{"formula": "indium at the coincidence-lattice interface of molybdenum (110) with the tantalum-terminated (0001) face of WC-type TaN", "case": "most energetically favourable site, 1 impurity atom per 1.05 nm², cell matching 15:14, misorientation 0.4°, strain on TaN 1.4%/-0.7%", "xc": "r²SCAN", "remark": "an idealized interface, with no sites tried inside the TaN", "shortest In-Mo distance from the solute [Å]": 2.77, "shortest In-Ta distance from the solute [Å]": 2.79, "Bader charge of the In solute [e]": -0.19, "Hirshfeld magnetic moment of the In solute [μB]": 0.00, "Voronoi volume of the In solute [Å³]": 17.1}